First-principles data

hexagonal Ca3BiN (P63/mmc) by r2SCAN+rVV10 => vib. free energy (50 K) 39 meV per atom, vib. free energy (100 K) 35 meV per atom, vib. free energy (200 K) 16 meV per atom, vib. free energy (298 K) -12 meV per atom, vib. free energy (600 K) -139 meV per atom, vib. free energy (1000 K) -367 meV per atom
tetragonal In2SbAs (P-4m2) by r2SCAN+rVV10 => vib. free energy (50 K) 23 meV per atom, vib. free energy (100 K) 16 meV per atom, vib. free energy (200 K) -10 meV per atom, vib. free energy (298 K) -47 meV per atom, vib. free energy (600 K) -206 meV per atom, vib. free energy (1000 K) -476 meV per atom
brownmillerite Ca2MnGaO5 (Pnma) by r2SCAN+U => vib. free energy (50 K) 61 meV per atom, vib. free energy (100 K) 59 meV per atom, vib. free energy (200 K) 50 meV per atom, vib. free energy (298 K) 33 meV per atom, vib. free energy (600 K) -56 meV per atom, vib. free energy (1000 K) -231 meV per atom
monoclinic ZnTiNb2O8 (P2) by DFT (r2SCAN) => vib. free energy (50 K) 69 meV per atom, vib. free energy (100 K) 67 meV per atom, vib. free energy (200 K) 59 meV per atom, vib. free energy (298 K) 44 meV per atom, vib. free energy (600 K) -39 meV per atom, vib. free energy (1000 K) -205 meV per atom
LiNiPO4 (Cmcm) by r2SCAN+U => vib. free energy (50 K) 89 meV per atom, vib. free energy (100 K) 88 meV per atom, vib. free energy (200 K) 82 meV per atom, vib. free energy (298 K) 70 meV per atom, vib. free energy (600 K) 1 meV per atom, vib. free energy (1000 K) -143 meV per atom
orthorhombic lithium gallium disulfide by DFT (r2SCAN) => vib. free energy (50 K) 47 meV per atom, vib. free energy (100 K) 45 meV per atom, vib. free energy (200 K) 32 meV per atom, vib. free energy (298 K) 11 meV per atom, vib. free energy (600 K) -96 meV per atom, vib. free energy (1000 K) -295 meV per atom
monoclinic Pb2CrF7 (P21/c) by r2SCAN+U => vib. free energy (50 K) 43 meV per atom, vib. free energy (100 K) 39 meV per atom, vib. free energy (200 K) 21 meV per atom, vib. free energy (298 K) -6 meV per atom, vib. free energy (600 K) -129 meV per atom, vib. free energy (1000 K) -349 meV per atom
tetragonal Er2Be2GeO7 (P-421m) by DFT (r2SCAN) => vib. free energy (50 K) 83 meV per atom, vib. free energy (100 K) 82 meV per atom, vib. free energy (200 K) 75 meV per atom, vib. free energy (298 K) 61 meV per atom, vib. free energy (600 K) -14 meV per atom, vib. free energy (1000 K) -166 meV per atom
rhombohedral NaSr3PdO6 (R-3c) by DFT (r2SCAN) => vib. free energy (50 K) 52 meV per atom, vib. free energy (100 K) 51 meV per atom, vib. free energy (200 K) 40 meV per atom, vib. free energy (298 K) 20 meV per atom, vib. free energy (600 K) -80 meV per atom, vib. free energy (1000 K) -269 meV per atom
monoclinic CaAs2 (P21/m) by DFT (r2SCAN) => vib. free energy (50 K) 28 meV per atom, vib. free energy (100 K) 23 meV per atom, vib. free energy (200 K) 3 meV per atom, vib. free energy (298 K) -29 meV per atom, vib. free energy (600 K) -170 meV per atom, vib. free energy (1000 K) -417 meV per atom
tetragonal Gd2ReO5 (P4/n) by DFT (r2SCAN) => vib. free energy (50 K) 59 meV per atom, vib. free energy (100 K) 57 meV per atom, vib. free energy (200 K) 46 meV per atom, vib. free energy (298 K) 26 meV per atom, vib. free energy (600 K) -70 meV per atom, vib. free energy (1000 K) -254 meV per atom
triclinic Dy2Zn(SO4)2(TeO3)2 (P-1) by DFT (r2SCAN) => vib. free energy (50 K) 78 meV per atom, vib. free energy (100 K) 76 meV per atom, vib. free energy (200 K) 66 meV per atom, vib. free energy (298 K) 48 meV per atom, vib. free energy (600 K) -39 meV per atom, vib. free energy (1000 K) -208 meV per atom
orthorhombic barium monogermanide (BaGe) (Cmcm) by DFT (r2SCAN) => vib. free energy (50 K) 17 meV per atom, vib. free energy (100 K) 10 meV per atom, vib. free energy (200 K) -20 meV per atom, vib. free energy (298 K) -61 meV per atom, vib. free energy (600 K) -233 meV per atom, vib. free energy (1000 K) -520 meV per atom
BaGe2As2 (P42mc) by r2SCAN+rVV10 => vib. free energy (50 K) 26 meV per atom, vib. free energy (100 K) 21 meV per atom, vib. free energy (200 K) -2 meV per atom, vib. free energy (298 K) -37 meV per atom, vib. free energy (600 K) -185 meV per atom, vib. free energy (1000 K) -442 meV per atom
monoclinic Tl2PbHfS4 (C2/c) by r2SCAN+rVV10 => vib. free energy (50 K) 24 meV per atom, vib. free energy (100 K) 16 meV per atom, vib. free energy (200 K) -11 meV per atom, vib. free energy (298 K) -50 meV per atom, vib. free energy (600 K) -212 meV per atom, vib. free energy (1000 K) -487 meV per atom
rhombohedral K4ZnAs2 (R-3m) by r2SCAN+rVV10 => vib. free energy (50 K) 19 meV per atom, vib. free energy (100 K) 12 meV per atom, vib. free energy (200 K) -17 meV per atom, vib. free energy (298 K) -57 meV per atom, vib. free energy (600 K) -226 meV per atom, vib. free energy (1000 K) -509 meV per atom
Ag2GaBS4 (I-4) by DFT (r2SCAN) => vib. free energy (50 K) 46 meV per atom, vib. free energy (100 K) 41 meV per atom, vib. free energy (200 K) 24 meV per atom, vib. free energy (298 K) -3 meV per atom, vib. free energy (600 K) -125 meV per atom, vib. free energy (1000 K) -343 meV per atom
hexagonal LaTeF (P63/mmc) by DFT (r2SCAN) => vib. free energy (50 K) 27 meV per atom, vib. free energy (100 K) 22 meV per atom, vib. free energy (200 K) 0.0 meV per atom, vib. free energy (298 K) -34 meV per atom, vib. free energy (600 K) -179 meV per atom, vib. free energy (1000 K) -432 meV per atom
monoclinic Ba5CaTe6 (C2/m) by r2SCAN+rVV10 => vib. free energy (50 K) 14 meV per atom, vib. free energy (100 K) 6 meV per atom, vib. free energy (200 K) -27 meV per atom, vib. free energy (298 K) -71 meV per atom, vib. free energy (600 K) -253 meV per atom, vib. free energy (1000 K) -555 meV per atom
orthorhombic TaPd2 (Immm) by DFT (r2SCAN) => vib. free energy (50 K) 25 meV per atom, vib. free energy (100 K) 21 meV per atom, vib. free energy (200 K) 0.0 meV per atom, vib. free energy (298 K) -33 meV per atom, vib. free energy (600 K) -178 meV per atom, vib. free energy (1000 K) -429 meV per atom
tetragonal silver(I) selenate (Ag2SeO4) (I-42m) by DFT (r2SCAN) => vib. free energy (50 K) 55 meV per atom, vib. free energy (100 K) 50 meV per atom, vib. free energy (200 K) 31 meV per atom, vib. free energy (298 K) 3 meV per atom, vib. free energy (600 K) -120 meV per atom, vib. free energy (1000 K) -339 meV per atom
tetragonal Ba2Zn2SbAsF2 (P4mm) by DFT (r2SCAN) => vib. free energy (50 K) 25 meV per atom, vib. free energy (100 K) 20 meV per atom, vib. free energy (200 K) -4 meV per atom, vib. free energy (298 K) -39 meV per atom, vib. free energy (600 K) -189 meV per atom, vib. free energy (1000 K) -448 meV per atom
K2FeF4 (I4/mmm) by r2SCAN+U => vib. free energy (50 K) 36 meV per atom, vib. free energy (100 K) 33 meV per atom, vib. free energy (200 K) 15 meV per atom, vib. free energy (298 K) -13 meV per atom, vib. free energy (600 K) -141 meV per atom, vib. free energy (1000 K) -370 meV per atom
iron metagermanate clinopyroxene (C2/c) by r2SCAN+U => vib. free energy (50 K) 70 meV per atom, vib. free energy (100 K) 69 meV per atom, vib. free energy (200 K) 61 meV per atom, vib. free energy (298 K) 45 meV per atom, vib. free energy (600 K) -38 meV per atom, vib. free energy (1000 K) -203 meV per atom
orthorhombic CuPtPS2 (Cmc21) by DFT (r2SCAN) => vib. free energy (50 K) 46 meV per atom, vib. free energy (100 K) 44 meV per atom, vib. free energy (200 K) 31 meV per atom, vib. free energy (298 K) 9 meV per atom, vib. free energy (600 K) -98 meV per atom, vib. free energy (1000 K) -299 meV per atom
sinoite (disilicon dinitride oxide) by DFT (r2SCAN) => vib. free energy (50 K) 113 meV per atom, vib. free energy (100 K) 113 meV per atom, vib. free energy (200 K) 109 meV per atom, vib. free energy (298 K) 101 meV per atom, vib. free energy (600 K) 50 meV per atom, vib. free energy (1000 K) -67 meV per atom
rhombohedral indium(II) sulfide (InS) (R3m) by r2SCAN+rVV10 => vib. free energy (50 K) 33 meV per atom, vib. free energy (100 K) 28 meV per atom, vib. free energy (200 K) 8 meV per atom, vib. free energy (298 K) -23 meV per atom, vib. free energy (600 K) -159 meV per atom, vib. free energy (1000 K) -399 meV per atom
cubic Rh3VS4 (P-43m) by DFT (r2SCAN) => vib. free energy (50 K) 43 meV per atom, vib. free energy (100 K) 40 meV per atom, vib. free energy (200 K) 23 meV per atom, vib. free energy (298 K) -2 meV per atom, vib. free energy (600 K) -121 meV per atom, vib. free energy (1000 K) -336 meV per atom
tetragonal AgHgF4 (I4/mcm) by DFT (r2SCAN) => vib. free energy (50 K) 38 meV per atom, vib. free energy (100 K) 34 meV per atom, vib. free energy (200 K) 16 meV per atom, vib. free energy (298 K) -12 meV per atom, vib. free energy (600 K) -138 meV per atom, vib. free energy (1000 K) -364 meV per atom
monoclinic MnRh2Te2Se2 (C2/m) by DFT (r2SCAN) => vib. free energy (50 K) 26 meV per atom, vib. free energy (100 K) 22 meV per atom, vib. free energy (200 K) 1 meV per atom, vib. free energy (298 K) -32 meV per atom, vib. free energy (600 K) -176 meV per atom, vib. free energy (1000 K) -426 meV per atom
ZnIrAsO6 (P-31c) by DFT (r2SCAN) => vib. free energy (50 K) 72 meV per atom, vib. free energy (100 K) 71 meV per atom, vib. free energy (200 K) 62 meV per atom, vib. free energy (298 K) 47 meV per atom, vib. free energy (600 K) -33 meV per atom, vib. free energy (1000 K) -195 meV per atom
Pt2Si (I4/mmm) by DFT (r2SCAN) => vib. free energy (50 K) 35 meV per atom, vib. free energy (100 K) 31 meV per atom, vib. free energy (200 K) 12 meV per atom, vib. free energy (298 K) -17 meV per atom, vib. free energy (600 K) -147 meV per atom, vib. free energy (1000 K) -379 meV per atom